Calculated properties

We ran LDA on a Ta dopant on a Nb site (site 2 of 5) in tetragonal Nb14MoIn [P4/mmm, #123] (substitution level 1/28) and found that its density of states within about 0.4 eV of the Fermi level is 1.088 states/eV per atom.

We ran HSE06 on orthorhombic Au2Cu4MgZn [C222, #21] and found that its density of states within about 0.4 eV of the Fermi level is 0.235 states/eV per atom and its energy of mixing from AuCu2Zn and AuCu2Mg in the I-4m2 structure is 3.140 meV/atom.

We ran r2SCAN on a Ti dopant on a Zr site in trigonal Hf3Zr3VBi2 [P31m, #157] (substitution level 1/9) (remark: doubtful: the cells may differ in a second way, such as a distortion that only some of them made, so their differences needn't come from the stated change) and found that its density of states within about 0.4 eV of the Fermi level is 0.733 states/eV per atom.

When a Na dopant on a Ti site (15-fold site) in D88 Ti5Si3 (substitution level 1/20) is calculated with r2SCAN+SOC, the density of states within about 0.4 eV of the Fermi level is 0.631 states/eV per atom.

When a neutral C interstitial in LaScNi10 [Pmmm] (24-atom cell) is calculated with WC, the density of states within about 0.4 eV of the Fermi level is 1.169 states/eV per atom, the spin polarisation near the Fermi level is -11.53 %, the net spin moment of the cell is 2.224 μB and the largest spin moment on one atom is 0.193 μB.

We ran HSE06 on Y substituting for Pd in Pd2In3 [P-3m1] (5.56% Y) and found that its density of states within about 0.4 eV of the Fermi level is 0.269 states/eV per atom.

We ran r2SCAN+rVV10 on a neutral Mg vacancy (14-fold site) in rhombohedral Mg4PdAg2Sn [R-3m, #166] (supercell of 32 atoms) and found that its density of states within about 0.4 eV of the Fermi level is 0.281 states/eV per atom.

We ran PBEsol on monoclinic Sn4HgSe5 [C2/m, #12] and found that its density of states within about 0.4 eV of the Fermi level is 0.268 states/eV per atom.

When a neutral Cu-on-Zr antisite in CaZrCu2 [P4/mmm] (32-atom cell) is calculated with r2SCAN+SOC, the density of states within about 0.4 eV of the Fermi level is 0.736 states/eV per atom.

When an In dopant on an Al site in monoclinic CaAu8Al4 [C2/m, #12] (substitution level 1/8) is calculated with r2SCAN, the density of states within about 0.4 eV of the Fermi level is 0.306 states/eV per atom.

When a Ni dopant on a Ta site in 1T-TaS2 [P-3m1, #164] (substitution level 1/9) is calculated with PBEsol, the density of states within about 0.4 eV of the Fermi level is 0.533 states/eV per atom, the net spin moment of the cell is 0.000 μB and the largest spin moment on one atom is 0.000 μB.

When an Y dopant on a Ta site (site 2 of 2) in 4Hb-TaSe2 [P63/mmc, #194] (substitution level 1/12) is calculated with LDA, the density of states within about 0.4 eV of the Fermi level is 0.545 states/eV per atom.